Calculated properties

rev-vdW-DF2 predicts that the reaction CHOH* → CH* + OH* on Ir(111) precovered with 7.8 CH per nm² (slab area 1.03 × 10⁻¹⁴ cm² per cell) (remark: this method missed its lab check on clean surfaces' barriers) has an activation barrier from the adsorbed reactant of 0.73 eV, a reverse activation barrier from the separately adsorbed products of 0.73 eV and an energy of the transition state less that on the clean surface, both relative to the gas of 0.48 eV. HSE06 on r2SCAN+rVV10 geometries gives antipolar Pbca Hf0.5Zr0.5O2 co-doped with 6.25% Y and 3.12% Ti on the cation sublattice and charge-compensated by 1.56% vacancies on the O sublattice (fully relaxed, single Zr15Hf14Y2TiO63 SQS) (remark: not checked against measurements) an energy relative to the polar Pca21 phase of -5.2 meV per formula unit. RPBE//rev-vdW-DF2 gives the dissociation of CH3NH* into CH3N* and H* on N-terminated ε-TaN(10-11) an activation barrier from the adsorbed reactant of 0.94 eV. optB88-vdW//r2SCAN+rVV10 gives the reaction BuSH → SBu* + H* (by S-H scission, opening one of the surface's Si-Si bonds; BuSH = butanethiol) on Si(100)-(2×1), with one NH2 and one H on each dimer, and every NH2 on the same side of the row (1.18 nm² cell) (remark: not checked against measurements) a reaction energy (from the separated reactants to the adsorbed products) of -0.95 eV. transition-state theory on CCSD(T)//PBE0-D3(BJ) gives the gas-phase reaction BiH2(NCO) → BiH + HNCO (remark: not checked against measurements; the products need a change of spin) a log10 of the high-pressure rate constant in s⁻¹ (200 °C) of -3.9, a log10 of the high-pressure rate constant in s⁻¹ (300 °C) of -0.9 and a log10 of the high-pressure rate constant in s⁻¹ (400 °C) of 1.3. transition-state theory on ωB97M-V//r2SCAN+rVV10 gives the reaction N-H* + HfCl4 → N-HfCl3* + HCl at a full inhibitor layer of 1,2,4-triazole (bound by triazole + NH2* → C2H2N3* + NH3; 3.4 per nm²) on amorphous Si3N4 with 4.3×10¹⁴ cm⁻² NH2 and 4.3×10¹⁴ cm⁻² NH (surface cell area 1.16 nm², p = 10 Pa) (remark: not checked against measurements; its edge-sharing tetrahedra may be unusually reactive; one patch of a glass that a learned potential made; the slab has a lower form; with estimated vibrations) a log10 of the net rate per site in s⁻¹, ignoring competing reactions (150 °C) of -11.6, a log10 of the net rate per site in s⁻¹, ignoring competing reactions (250 °C) of -6.9 and a log10 of the net rate per site in s⁻¹, ignoring competing reactions (350 °C) of -3.8. r2SCAN+rVV10 gives Ta_4/h-BN monolayer (lowest-energy isomer identified, without surface reaction) (remark: this method missed its lab check) a binding energy per atom against isolated adatoms (positive if bound) of 3.73 eV, an energy to detach one atom as an isolated adatom of 4.48 eV, an energy per atom relative to the bulk metal of 3.78 eV, a binding energy per atom against free atoms (positive if bound) of 4.53 eV and an energy to split into adsorbed clusters of 2 and 2 atoms of 6.53 eV. PBEsol + Boltzmann transport with electron-phonon scattering gives Zr2Cd [I4/mmm, #139] (remark: the same calculation in r2SCAN missed its lab check) a phonon-limited resistivity at 295 K (along a) of 26.8 μΩ cm, a phonon-limited resistivity at 295 K (along c) of 29.4 μΩ cm, a phonon-limited resistivity at 295 K (from the conductivity's mean over directions) of 27.6 μΩ cm and an electron mean free path at 295 K, as ρλ over the phonon-limited resistivity of 4.69 nm.